Simulation summary

Compound	System	Method	Remark	Maximum magnitude of an atomic moment opposed to the main moment, PAW-sphere integrated [μB]	Largest magnitude among the atomic moments, PAW sphere [μB]
one HCl molecule on free-standing graphene with a six-atom hole (one ring)	dissociated and chemisorbed	rev-vdW-DF2 on r²SCAN+rVV10 geometries	one such state, which may not be the lowest	0.50	0.50